| crystal | space group | case | method | E_f [eV/atom] |
|---|---|---|---|---|
| Zn2WO5 | P212121 | no spin | DFT (r2SCAN) | -2.0 |
| trigonal Co3MnV2 | P-3m1 | - | r²SCAN+rVV10 | -0.2 |
| LaYHfSe5 | Cmc21 | - | r²SCAN+rVV10 | -2.0 |
| orthorhombic AlBeAsTe | Pmn21 | - | r²SCAN+rVV10 | -0.5 |
| tetragonal Ta13Ge2 | P42/m | NSP calculation | DFT (r2SCAN) | -0.1 |
| monoclinic CuFeC2O6 | P21 | - | r²SCAN+U+rVV10 | -1.4 |
| triclinic MoMg2O5 | P-1 | - | r²SCAN+U | -2.5 |
| cubic V5SiO8 | F-43m | - | r²SCAN+U | -2.5 |
| triclinic Cu2AgPO4 | P1 | - | r²SCAN+rVV10 | -1.3 |
| tetragonal InBeBS4 | I-4 | - | DFT (r2SCAN) | -0.7 |
| orthorhombic Mo2TaN5 | Pca21 | - | DFT (r2SCAN) | -0.8 |
| triclinic Sc2BiSe5 | P-1 | - | r²SCAN+rVV10 | -1.3 |
| orthorhombic NbHfLaO5 | Pbam | - | DFT (r2SCAN) | -3.3 |
| triclinic GaInZn3N4 | P1 | - | DFT (r2SCAN) | -0.1 |
| triclinic AlScSiO5 | P-1 | - | DFT (r2SCAN) | -3.3 |
| monoclinic In2Ag5La | Cm | - | DFT (r2SCAN) | -0.2 |
| rhombohedral Co3B7O13I | R3c | - | r²SCAN+U | -2.3 |
| orthorhombic Cu3Te4Cl4 | Fddd | - | optB86b-vdW | -0.4 |
| TiAgAu2P5 | C2/m | - | r²SCAN+rVV10 | -0.3 |
| trigonal NiMg2P2 | P-3m1 | - | r²SCAN+rVV10 | -0.6 |
| orthorhombic SnZn3Se5 | C2221 | - | r²SCAN+rVV10 | -0.7 |
| hexagonal CrFeBa2O5 | P-62m | - | r²SCAN+U | -2.5 |
| trigonal WNi2O6 | P-3 | - | r²SCAN+U | -1.5 |
| NaTi(HF2)F4 | C2/c | - | HSEsol | -3.0 |
| trigonal NiGe3 | P-3m1 | - | DFT (r2SCAN) | -0.1 |
| monoclinic NbCu3BaO5 | C2/m | - | DFT (r2SCAN) | -1.9 |
| cubic Pt3Co2 | P4132 | - | DFT (r2SCAN) | -0.1 |
| tetragonal U2RbO6 | P4mm | - | DFT (r2SCAN) | -3.2 |
| monoclinic OsCr3O6F2 | P2 | - | r²SCAN+rVV10 | -2.2 |
| monoclinic SnNi3O5 | Cm | - | r²SCAN+U+rVV10 | -1.4 |
| cubic Nb2TaO5 | Pm-3n | - | DFT (r2SCAN) | -2.6 |
| GeSb4Te4 | P-3m1 | - | r²SCAN+D4 | -0.1 |